{"formula": "Mg₂Au₄Sn", "sg": "C2/m, no. 12", "xc": "r2SCAN meta-GGA", "volume-normalized absorption cross section of a small nanosphere in water (400–700 nm) [μm²/μm³]": 11, "volume-normalized absorption cross section of a small nanosphere in water (700–1350 nm) [μm²/μm³]": 2.4}
{"formula": "SrMg₆Ga₄", "sg": "P6̄m2, no. 187", "xc": "r2SCAN meta-GGA", "volume-normalized absorption cross section of a small nanosphere in water (400–700 nm) [μm²/μm³]": 9.2, "volume-normalized absorption cross section of a small nanosphere in water (700–1350 nm) [μm²/μm³]": 4.3}
{"formula": "Mg₆AlSn", "sg": "Amm2, no. 38", "xc": "r2SCAN meta-GGA", "volume-normalized absorption cross section of a small nanosphere in water (400–700 nm) [μm²/μm³]": 5.7, "volume-normalized absorption cross section of a small nanosphere in water (700–1350 nm) [μm²/μm³]": 1.5}
{"formula": "Ba₂Pd₃Zn₅", "sg": "Ibam, no. 72", "xc": "r2SCAN meta-GGA", "volume-normalized absorption cross section of a small nanosphere in water (400–700 nm) [μm²/μm³]": 26, "volume-normalized absorption cross section of a small nanosphere in water (700–1350 nm) [μm²/μm³]": 5.0}
{"formula": "LaRhSe", "sg": "P3m1, no. 156", "xc": "r2SCAN meta-GGA", "volume-normalized absorption cross section of a small nanosphere in water (400–700 nm) [μm²/μm³]": 14, "volume-normalized absorption cross section of a small nanosphere in water (700–1350 nm) [μm²/μm³]": 2.6}
{"formula": "ScPd₈Ga₂", "sg": "C2/m, no. 12", "xc": "r2SCAN meta-GGA", "volume-normalized absorption cross section of a small nanosphere in water (400–700 nm) [μm²/μm³]": 17, "volume-normalized absorption cross section of a small nanosphere in water (700–1350 nm) [μm²/μm³]": 5.1}
{"formula": "MgPt₃", "sg": "Cmmm, no. 65", "xc": "r2SCAN meta-GGA", "volume-normalized absorption cross section of a small nanosphere in water (400–700 nm) [μm²/μm³]": 20, "volume-normalized absorption cross section of a small nanosphere in water (700–1350 nm) [μm²/μm³]": 3.3}
{"formula": "CaAl₆", "sg": "P4/nbm, no. 125", "xc": "r2SCAN meta-GGA", "volume-normalized absorption cross section of a small nanosphere in water (400–700 nm) [μm²/μm³]": 7.2, "volume-normalized absorption cross section of a small nanosphere in water (700–1350 nm) [μm²/μm³]": 3.2}
{"formula": "BaSrRh₂Sn₂", "sg": "P4mm, no. 99", "xc": "r2SCAN meta-GGA", "volume-normalized absorption cross section of a small nanosphere in water (400–700 nm) [μm²/μm³]": 22, "volume-normalized absorption cross section of a small nanosphere in water (700–1350 nm) [μm²/μm³]": 6.1}
{"formula": "Hf₂BCl₂", "sg": "R3̄m, no. 166", "xc": "r²SCAN+rVV10", "volume-normalized absorption cross section of a small nanosphere in water (400–700 nm) [μm²/μm³]": 19, "volume-normalized absorption cross section of a small nanosphere in water (700–1350 nm) [μm²/μm³]": 14}
{"formula": "MgPdCuSi", "sg": "F4̄3m, no. 216", "xc": "r2SCAN meta-GGA", "volume-normalized absorption cross section of a small nanosphere in water (400–700 nm) [μm²/μm³]": 14, "volume-normalized absorption cross section of a small nanosphere in water (700–1350 nm) [μm²/μm³]": 14}
{"formula": "HfRuIn₅", "sg": "P4/mmm, no. 123", "xc": "r2SCAN meta-GGA", "volume-normalized absorption cross section of a small nanosphere in water (400–700 nm) [μm²/μm³]": 12, "volume-normalized absorption cross section of a small nanosphere in water (700–1350 nm) [μm²/μm³]": 6.6}
{"formula": "Sc₂NbAlB₈", "sg": "P6/mmm, no. 191", "xc": "r2SCAN meta-GGA", "volume-normalized absorption cross section of a small nanosphere in water (400–700 nm) [μm²/μm³]": 16, "volume-normalized absorption cross section of a small nanosphere in water (700–1350 nm) [μm²/μm³]": 4.9}
{"formula": "Y2AgGa", "sg": "Fm-3m", "xc": "r2SCAN meta-GGA", "volume-normalized absorption cross section of a small nanosphere in water (400–700 nm) [μm²/μm³]": 17, "volume-normalized absorption cross section of a small nanosphere in water (700–1350 nm) [μm²/μm³]": 5.9}
{"formula": "TiIr₂Al₃", "sg": "Pmc2₁, no. 26", "xc": "r2SCAN meta-GGA", "volume-normalized absorption cross section of a small nanosphere in water (400–700 nm) [μm²/μm³]": 11, "volume-normalized absorption cross section of a small nanosphere in water (700–1350 nm) [μm²/μm³]": 4.3}
{"formula": "TaRhIrGa", "sg": "I4̄m2, no. 119", "xc": "r2SCAN meta-GGA", "volume-normalized absorption cross section of a small nanosphere in water (400–700 nm) [μm²/μm³]": 7.6, "volume-normalized absorption cross section of a small nanosphere in water (700–1350 nm) [μm²/μm³]": 3.3}
{"formula": "Hf5Rh3", "sg": "P4/mmm", "xc": "r2SCAN meta-GGA", "volume-normalized absorption cross section of a small nanosphere in water (400–700 nm) [μm²/μm³]": 16, "volume-normalized absorption cross section of a small nanosphere in water (700–1350 nm) [μm²/μm³]": 4.9}
{"formula": "Sr₂MgCu₃Sn₄", "sg": "P4̄m2, no. 115", "xc": "r2SCAN meta-GGA", "volume-normalized absorption cross section of a small nanosphere in water (400–700 nm) [μm²/μm³]": 19, "volume-normalized absorption cross section of a small nanosphere in water (700–1350 nm) [μm²/μm³]": 8.4}
{"formula": "BaZnSn₄", "sg": "Cmcm, no. 63", "xc": "r2SCAN meta-GGA", "volume-normalized absorption cross section of a small nanosphere in water (400–700 nm) [μm²/μm³]": 13, "volume-normalized absorption cross section of a small nanosphere in water (700–1350 nm) [μm²/μm³]": 3.7}
{"formula": "Pt₄Ag", "sg": "I4/mmm, no. 139", "xc": "r2SCAN meta-GGA", "volume-normalized absorption cross section of a small nanosphere in water (400–700 nm) [μm²/μm³]": 14, "volume-normalized absorption cross section of a small nanosphere in water (700–1350 nm) [μm²/μm³]": 2.5}
{"formula": "Ta14NbIr", "sg": "Cmmm", "xc": "r2SCAN meta-GGA", "volume-normalized absorption cross section of a small nanosphere in water (400–700 nm) [μm²/μm³]": 15, "volume-normalized absorption cross section of a small nanosphere in water (700–1350 nm) [μm²/μm³]": 4.8}
{"formula": "La₂Ir₃AuSn₄", "sg": "P4̄m2, no. 115", "xc": "r2SCAN meta-GGA", "volume-normalized absorption cross section of a small nanosphere in water (400–700 nm) [μm²/μm³]": 21, "volume-normalized absorption cross section of a small nanosphere in water (700–1350 nm) [μm²/μm³]": 7.3}
{"formula": "Pd₈Al", "sg": "I4/mmm, no. 139", "xc": "r2SCAN meta-GGA", "volume-normalized absorption cross section of a small nanosphere in water (400–700 nm) [μm²/μm³]": 18, "volume-normalized absorption cross section of a small nanosphere in water (700–1350 nm) [μm²/μm³]": 3.4}
{"formula": "TiV₂Al", "sg": "F4̄3m, no. 216", "xc": "r2SCAN meta-GGA", "volume-normalized absorption cross section of a small nanosphere in water (400–700 nm) [μm²/μm³]": 12, "volume-normalized absorption cross section of a small nanosphere in water (700–1350 nm) [μm²/μm³]": 3.7}